Calculated properties

* saddle point on the gas-phase silylation path Ti(N(CH3)2)4 + SiH2Cl2 → Ti(N(CH3)2)3(SiHCl2) + HN(CH3)2, singlet path, step 1 of 2: ωB97X-D3(BJ) Ti-N bond length (bond that breaks during the reaction) 2.04 angstrom, Ti–N Mayer BO (bond cleaved in the reaction) 0.61, H-Si bond length (bond that breaks during the reaction) 1.85 angstrom, H–Si Mayer BO (bond cleaved in the reaction) 0.78, r_Ti–Si (bond formed during the reaction) 4.22 angstrom, Mayer bond order (MBO) of the Ti–Si bond created during the reaction 0.02